DFT results

With HSE, we obtain for Sb_S (5-fold site) in tetragonal NpS2 (P4/nmm, no. 129) (12.5% Sb substitution) a net spin magnetisation per cell of 12.86 μ_B and a maximum site-projected spin moment of 3.072 μ_B.
With HSE, we obtain for Cd_Cu in rhombohedral Ag3CuF8 (R-3m, no. 166) (sublattice concentration 1/4) a calculated largest spacing between adjacent energy levels near the Fermi level of 0.569 eV, a calculated ε(lowest unoccupied) − ε(highest occupied) of 0.148 eV, a net spin magnetisation per cell of 3 μ_B and a maximum site-projected spin moment of 1.240 μ_B.
With HISS, we obtain for tetragonal NbMoN (P4/nmm, no. 129) a calculated band gap of 0.00 eV.
Calculations on a tetragonal Cd4FeOSe4(1 0 0) slab (I-4, no. 82) (4.5 Å thick layer) with LDA+SOC yield a vacuum work function of 5.40 eV.
Calculations on the (010) surface of Nb2IrPdSi2 (Pmc21) (22.0 Å film) with MACE-MPA-0 (machine-learned potential) yield a surface energy γ of 2.31 J m-2.
Calculations on neutral V_O (site 2 of 4) in monoclinic LaLuNb2O8 (P2, no. 3) (24-atom supercell) with HSE yield a calculated largest spacing between adjacent energy levels near the Fermi level of 2.831 eV and a calculated ε(lowest unoccupied) − ε(highest occupied) of 1.833 eV.
Calculations on Y_Lu in cubic NaLuRuH6 (F-43m, no. 216) (sublattice concentration 1/4) with r²SCAN yield a unit cell dimension a of 6.913 angstrom, a mean dopant-site bond length (CN = 12) of 2.475 angstrom and a per-atom volume change ΔV/V_0 of 1.173 %.
With GGA-PBEsol, we obtain for neutral V_Sb in hexagonal Zr5Sb3P (P63/mcm, no. 193) (36-atom cell, μ_i = μ_i(pure element)) an E_f of 3.31 eV.
Calculations on the (100) surface of TaRhNiCu (I-4m2) (7.6 Å film) with rMS-RPBEl yield a calculated band gap of 0.00 eV.
With r²SCAN, we obtain for neutral S_Ga (next to 1 Ga, 2 S and 1 Se) in a sheet of Ga2SeS (32-atom supercell) (remark: doubtful) a valence band maximum below the vacuum level of 5.85 eV.
Calculations on tetragonal MgHfSb (P4/nmm, no. 129) with r²SCAN yield an average volume per atom of 22.7 Å3/atom.
Calculations on Pd2ZnSi2 (C2/m) with PET-OMAD-S (machine-learned potential) yield an average volume per atom of 15.7 Å3/atom.
Calculations on As_Se in tetragonal Mg2CuGaSe4 (I-42m, no. 121) (sublattice concentration 1/20) with optPBE-vdW yield a substitutional energy of 1.93 eV.
Calculations on orthorhombic Ba2Mg2AlGa (Imma, no. 74) with r²SCAN yield an average volume per atom of 31.5 Å3/atom.
With HSE, we obtain for an orthorhombic V7Ru5(0 1 0) slab (Cmmm, no. 65) (12.6 Å thick layer) a calculated band gap of 0.00 eV.
Calculations on the (001) surface of FeNi2 (Cmcm) (7.0 Å film) with EAM (force field) yield a surface energy γ of 1.84 J m-2.
With r²SCAN, we obtain for Ag2TlAlS4 (I-4) a calculated largest spacing between adjacent energy levels near the Fermi level of 1.506 eV and a calculated ε(lowest unoccupied) − ε(highest occupied) of 0.877 eV.
Calculations on a tetragonal Ag4Sn(1 0 1) slab (I4/m, no. 87) (10.6 Å thick layer) with vdW-DF3-opt2 (remark: doubtful: it includes the strain energy of another functional's geometry) yield a surface energy γ of 1.00 J m-2.
With HSE, we obtain for trigonal Ca2NiC2 (P-3m1, no. 164) a calculated band gap of 0.00 eV.
With r²SCAN, we obtain for Y2GeAs (Cmcm) an average volume per atom of 23.9 Å3/atom.
With r2SCAN+rVV10, we obtain for a monoclinic V2TaNb2C5(1 1 0) slab (C2/m, no. 12) (11.6 Å thick layer) a surface energy γ of 3.49 J m-2.
Calculations on In substituting for Nb in delta′-NbN (P63/mmc) (1 in 18) with r2SCAN+SOC (remark: doubtful: it includes the strain energy of another functional's geometry) yield a substitutional energy of 4.85 eV.
With HSE, we obtain for KMgSbCl6 (P312) a G_H of 6.34 GPa, an isotropic Young's modulus in the Voigt–Reuss–Hill (VRH) scheme of 16.77 GPa, a c11 of 33.82 GPa, a c12 of 20.09 GPa, a c13 of 9.79 GPa and a c33 of 14.72 GPa.
Calculations on ScTeSe4 (C2/m) with rVV10 yield a bulk modulus B of 36 GPa.
With GGA-PBEsol, we obtain for neutral V_N (site 4 of 4) in monoclinic Hf3Si3N8 (C2, no. 5) (28-atom supercell) a net spin magnetisation per cell of 0.932 μ_B and a maximum site-projected spin moment of 0.302 μ_B.
With r²SCAN, we obtain for a tetragonal Pd5Cu2Sb(1 0 0) slab (I4/mmm, no. 139) (4.0 Å thick layer) a surface energy γ of 1.47 J m-2.
Calculations on As_Se (next to 3 Cr and 1 Ni) in tetragonal InCr4NiSe8 (I-4m2, no. 119) (sublattice concentration 1/16) with OFR2 (remark: doubtful) yield a mean density of states in a window of roughly ±0.4 eV centred on E_F of 0.367 states/eV per atom, a spin polarization near the Fermi level of 67.19 %, a net spin magnetisation per cell of 21.01 μ_B and a maximum site-projected spin moment of 2.989 μ_B.
With GGA-PBEsol, we obtain for Rb substituting for Cs in CsCaHF2 (P4/mmm) (1 in 8) a substitutional energy of 0.11 eV.
With GGA-PBEsol, we obtain for a hexagonal Na3Ba3PBi2(10-10) slab (P-62m, no. 189) (21.7 Å thick layer) a valence band maximum below the vacuum level of 2.91 eV.
With HSE, we obtain for the (110) surface of Fe5Co3PdNi (P4mm) (7.6 Å film) (remark: doubtful) a spin polarization near the Fermi level of 0.05 %.
Calculations on neutral V_N in tetragonal LaN2 (I4/mmm, no. 139) (La-rich environment, 24 atoms per supercell) with LDA (remark: doubtful: it includes the strain energy of another functional's geometry) yield an E_f of -1.31 eV.
With HSE12s, we obtain for Ge_Ga in monoclinic Sc3Zn7Ga2 (C2/m, no. 12) (sublattice concentration 1/6) a mean density of states in a window of roughly ±0.4 eV centred on E_F of 0.479 states/eV per atom.